transition-state theory on HSE06-D3(BJ)//r2SCAN+rVV10 gives the reaction MoCl5 → MoCl4* + Cl* on aminated monoclinic HfO$_2$(001) surface with 3.8 NH$_2$ and 3.8 OH groups per nm² (all in bridging sites) (1.06 nm² cell, gas at 10 Pa) (remark: r2SCAN+rVV10 missed its lab check on sticking probabilities; a higher saddle may lie on the way; an unconfirmed saddle; the adsorbed molecule has a nearly broken bond; the saddle may be that of another motion; the slab has a lower form; with estimated vibrations) a log10 of the rate constant of the reaction from the adsorbed state in s⁻¹ (250 °C) of 12.9.